Q: What does MACE-MPA-0 (machine-learned potential) give for TaW in Cmmm?
A: The volume is 17.0 A^3/atom.